## NaGeNO in Pca21, +3% shear strain between [001] and [010]
PBEsol results
remark: doubtful
harmonic mean of the directional hole effective masses: 2.916 m_e

## cubic PbTiO3 in Pm-3m
r2SCAN results
harmonic mean of the directional hole effective masses: 0.451 m_e

## O5SbTa in Pmma
r2SCAN results
harmonic mean of the directional hole effective masses: 2.181 m_e

## YGaN2 in P3m1
PBEsol results
harmonic mean of the directional hole effective masses: 0.464 m_e